When CaCl2 (Fm-3m) (biaxially strained by +2% in the (001) plane) is calculated with PBEsol, the ε(0) is 11.1. Measurements on unstrained CaCl2 (deformed rutile, Pnnm) find a static permittivity of 10.5.

We ran PBE on Li4AuInGe2 (R-3m) and found that its cell volume per atom is 16.3 Å^3/atom.